Calculated properties

Task: estimate the AM05 result for Ba4Cu4P2SbAs (Imm2) (remark: doubtful: it includes the strain energy of another functional's geometry).
Answer: formation energy -0.70 eV per atom

Q: What does hybrid DFT (HSE06) give for substitutional Sc on the Ti site (ScTi) in Ca4TiN4 (P-1) (1 in 4) (remark: doubtful: it includes the strain energy of another functional's geometry)?
A: The substitution energy is 2.93 eV.

Q: What does DFT-PBEsol give for substitutional Co on the Ni site (CoNi) in NbNiB (P-62m) (1 in 9)?
A: The density of states within about 0.4 eV of the Fermi level is 0.621 states/eV per atom, the spin polarisation near the Fermi level is -0.89 %, the net spin moment of the cell is 0.339 μB and the largest spin moment on one atom is 0.240 μB.

Q: What does BLYP give for Ge5Si (P21)?
A: The electron effective mass is 0.12 electron masses.

Q: What does PET-MAD-S 1.6 (machine-learned potential) give for AgSnCl3 (R-3)?
A: The formation energy is -0.92 eV per atom.

Q: What does DFT (r2SCAN) give for a neutral Se vacancy (site 2 of 2) in PdNi3Se6 (R3) (30-atom cell)?
A: The mean outward shift of the defect site's first shell of neighbours is 0.043 Å and the largest shift of a host atom is 0.153 Å.

Task: estimate the PBEsol+D3 result for InAl3P2Sb2 (R3m).
Answer: calculated band gap 0.49 eV

Task: estimate the DFT-PBEsol result for MnCo (10-10) (P-3m1) (6.3 Å film) (remark: doubtful).
Answer: density of states within about 0.2 eV of the Fermi level 1.404 states/eV per atom, spin polarisation near the Fermi level -12.17 % and largest spin moment on one atom 2.005 μB

Q: What does hybrid DFT (HSE06) give for a neutral Al vacancy defect (VAl) in CaMgAl (C2/m) (36-atom cell, from the pure elements) (remark: doubtful: it includes the strain energy of another functional's geometry)?
A: The formation energy is 1.11 eV.

Q: What does DFT (r2SCAN) give for substitutional Au on the Ni site (AuNi) in WRu2Ni (P4/mmm) (1 in 8)?
A: The density of states within about 0.4 eV of the Fermi level is 0.667 states/eV per atom.

Task: estimate the DFT (LDA) result for Cd2SSe (100) (Pmmn) (3.9 Å film).
Answer: electron affinity 4.61 eV

Q: What does BLYP give for CaYCuTe3 (P21/m) (remark: doubtful: it includes the strain energy of another functional's geometry)?
A: The formation energy is -1.20 eV per atom.

Q: What does MACE-MPA-0+D3(BJ) (machine-learned potential) give for substitutional Mn on the Ru site (MnRu) in Na4RuH6 (R-3c) (1 in 4)?
A: The substitution energy is 1.52 eV.

Q: What does DFT-PBEsol give for SrEu2Ag6Si6 (Fmmm)?
A: The density is 7.060 g/cm³, the mean distance to the nearest neighbour is 2.598 Å, the lattice constant a is 6.026 Å, the lattice constant b is 10.46 Å, the lattice constant c is 18.02 Å and the mean distance from Eu to its 16 nearest neighbours is 3.291 Å.

Q: What does DFT (LDA) give for substitutional Pt on the Ta site (PtTa) (site 1 of 2) in 6R-tantalum(IV) sulfide (1 in 8) (remark: doubtful: it includes the strain energy of another functional's geometry)?
A: The substitution energy is 3.01 eV.

Task: estimate the DFT-PBEsol result for CdHg2SeTe2 (100) (Imm2) (11.3 Å film).
Answer: ionization energy 5.03 eV

Task: estimate the DFT (r2SCAN) result for Mg3Ag3Zn2 (100) (Immm) (6.7 Å film).
Answer: density of states within about 0.2 eV of the Fermi level 0.305 states/eV per atom

Q: What does DFT-PBEsol give for a (101)-oriented slab of Ba4CaZn (about 8 Å thick (on the ordered crystal's own axes), with Sr for the outermost Ba) (remark: doubtful)?
A: The height between the outermost atoms is 7.695 Å and the distance from a replaced site to the nearest atom of the rest of the film is 3.848 Å.

Q: What does PET-OMat-S (machine-learned potential) give for substitutional N on the C site (NC) (next to 3 Hf and 3 Ti) in HfWTi2C4 (R-3m) (1 in 16)?
A: The substitution energy is -1.99 eV.

Q: What does HISS give for HfZr2Cu (110) (P4/mmm) (4.4 Å film)?
A: The calculated band gap is 0.00 eV.

Q: What does DFT (LDA) give for Sc2In2S (11-20) (R-3m) (7.0 Å film) (remark: doubtful: it includes the strain energy of another functional's geometry)?
A: The surface energy is 1.04 J/m².

Q: What does MACE-MPA-0 (machine-learned potential) give for the (11-20) surface of CdSnO3 (R3c) (11.1 Å film)?
A: The surface energy is 1.04 J/m².

Task: estimate the DFT (LDA) result for MgPbS2 (11-20) (R-3m) (3.9 Å film) (remark: doubtful: it includes the strain energy of another functional's geometry).
Answer: surface energy 0.45 J/m²

Q: What does DFT-PBEsol give for a (0001) film of Pt2Au (about 14 Å thick ({111} on the underlying cubic axes), with Ni for the outermost Pt)?
A: The density of states within about 0.2 eV of the Fermi level is 1.732 states/eV per atom, the spin polarisation near the Fermi level is -61.19 % and the largest spin moment on one atom is 0.715 μB.